Calculations on a sheet of TaSbBr (on the lattice of TaAsBr) with DFT-PBE (remark: doubtful) yield a work function φ of 3.58 eV.
With DFT-PBEsol, we obtain for a two-dimensional (2D) nanosheet of S3 Se1 Sn1 Ta1 (biaxially strained in plane by +4%) (remark: doubtful) a work function φ of 5.56 eV.
Calculations on a sheet of TiOCl with AM05 yield a work function φ of 5.01 eV.
Calculations on a two-dimensional (2D) nanosheet of Nb3 S4 Se2 with DFT-PBE (remark: doubtful) yield a work function φ of 5.94 eV.
With DFT-PBE, we obtain for a two-dimensional (2D) nanosheet of Se4 V1 Zr1 (biaxially strained in plane by +2.4%) a work function φ of 5.56 eV.
With BLYP, we obtain for a two-dimensional (2D) nanosheet of Nb1 S4 Sn1 a work function φ of 5.55 eV.
Calculations on a sheet of TaWSe4 (on the lattice of TaWS4) with DFT (r2SCAN) yield a work function φ of 5.46 eV.
With DFT-PBEsol, we obtain for a two-dimensional (2D) nanosheet of Bi2 Se4 Sn1 (remark: doubtful) a work function φ of 4.98 eV.